Simulation summary

ZnO(10-10) (wurtzite, clean surface), Al atom (in C2H6Al; bonded to 2 C, and to 2 O of the surface) of the adsorbed product of the step AlMe3 → AlMe2* + Me*, coverage 0.75 per nm² by r2SCAN+rVV10 (remark: the product may have lower forms) → shortest bond length Al-C 1.95 Å, longest bond length Al-C 2.07 Å, shortest bond length Al-O (to the surface) 1.83 Å, longest bond length Al-O (to the surface) 1.84 Å, height above the adsorbate-free surface's top heavy atom 1.2 Å